{"compound": "rhodium at the Σ7 (321)[-111] symmetric tilt grain boundary in body-centered cubic molybdenum", "system": "solute on the roomiest Mo site, 0.93 nm² of boundary per solute atom", "method": "DFT-r2SCAN", "remark": "this method missed its lab check", "solute segregation energy, referenced to a substitutional site in bulk Mo (negative values favour segregation) [eV]": -0.46}